DFT results

With r²SCAN+D3(BJ)+SOC, we obtain for a nanosheet of ordered Hf0.6Zr0.4S0.8Se1.2 [Cm] (2-layer stack) an EA of 5.15 eV.
With r2SCAN, we obtain for BeZn3S2Se2 (11-20) [R3m] (film thickness 7.6 Å) an EA of 3.20 eV.
With TM, we obtain for ordered GaP0.4As0.4Sb0.2 (100) [C2] (film thickness 17.9 Å) an EA of 3.69 eV.
With HSE06, we obtain for Rb2SrSnTe4 (100) [I-42m] (film thickness 13.0 Å) an EA of 3.67 eV.
With HSE06, we obtain for a neutral Se monovacancy (site 2 of 2) in a sheet of Zr3S2Se4 (27-atom supercell) an EA of 4.77 eV.
With HSE06, we obtain for Ra2SrPo3 (10-10) [P-3m1] (film thickness 8.7 Å) an EA of 2.96 eV.
Calculations on Fr2TeS2 (110) [Cmc21] (film thickness 6.4 Å) with r2SCAN yield an EA of 1.34 eV.
Calculations on PbSnSe2 (100) [P4/nmm] (film thickness 8.7 Å) with HISS yield an EA of 3.55 eV.
With PBEsol, we obtain for Sr2Ca2Bi2S (100) [I4/mmm] (film thickness 10.3 Å) an EA of 2.59 eV.
With PBEsol, we obtain for K3BAs2 (110) [C2/c] (film thickness 6.3 Å) an EA of 1.71 eV.
With HSE06, we obtain for CuAl2Se3I (010) [Cm] (film thickness 3.9 Å) an EA of 2.79 eV.
With PBEsol+D3(BJ), we obtain for a nanosheet of Ga6Te5Se [Cm] (2-layer stack) (remark: doubtful) an EA of 3.49 eV.
With r2SCAN, we obtain for Sc2MoO6 (001) [P42/mnm] (film thickness 9.3 Å) an EA of 2.70 eV.
With r2SCAN, we obtain for a (100) film of Ca4GeS5 (about 9 Å thick (on the ordered crystal's own axes)) an EA of 1.87 eV.
With HISS, we obtain for NaGeP (11-20) [P63mc] (film thickness 7.2 Å) an EA of 2.89 eV.
Calculations on a sheet of BSe [P-3m1] (3 layers) with HSE06+D3 yield an EA of 2.53 eV.
Calculations on a (110) slab of CdSiSb2 (approximately 9 Å thick, indexed in the ordered unit cell, with Bi on the outermost Sb sites) with r2SCAN yield an EA of 4.28 eV.
With LDA, we obtain for K5H3F2 (110) [C2/m] (film thickness 14.6 Å) an EA of 1.05 eV.
Calculations on ordered Cs1.5Rb1.5Bi (11-20) [P3m1] (film thickness 12.9 Å) with r2SCAN yield an EA of 2.02 eV.
Calculations on barite-type TlO4Cl (001) (film thickness 7.5 Å) with HSE06 yield an EA of 2.07 eV.
With N12-SX, we obtain for a nanosheet of InSbSe3 [P3m1] (thickness 1 layer) (remark: doubtful) an EA of 4.16 eV.
Calculations on CsInBiH (11-20) [P3m1] (film thickness 9.5 Å) with MVS yield an EA of 2.18 eV.
Calculations on Ir2S3 (010) [Pbcn] (film thickness 12.0 Å) with mBEEF yield an EA of 5.47 eV.
With HISS, we obtain for RuTlTeO6 (11-20) [P312] (film thickness 5.3 Å) (remark: doubtful) an EA of 6.30 eV.
Calculations on the (10-10) surface of Pb2CdSe3 [P-3m1] (10.9 Å film) with vdW-DF-C09 yield an EA of 4.07 eV.
Calculations on a nanosheet of monoclinic GaTe (thickness 1 layer) with r²SCAN+D3(BJ) yield an EA of 3.42 eV.
With r2SCAN, we obtain for a nanosheet of ZrSn2Se6 [P-31m] (thickness 1 layer) an EA of 5.78 eV.
With r2SCAN, we obtain for Bi2InO4F (010) [C2/m] (film thickness 8.5 Å) an EA of 3.74 eV.
Calculations on Sr2ZnPAs (100) [Cmc21] (film thickness 4.2 Å) with PBEsol yield an EA of 2.50 eV.
Calculations on ordered Rb0.5Li0.5Cl (100) [P4/nmm] (film thickness 7.1 Å) with r2SCAN yield an EA of 1.04 eV.
Calculations on the (010) surface of In5P4Sb [Cm] (8.5 Å film) with HSE06 yield an EA of 3.66 eV.
With MS0, we obtain for HgZn2Se2Te (11-20) [P3m1] (film thickness 4.2 Å) an EA of 3.59 eV.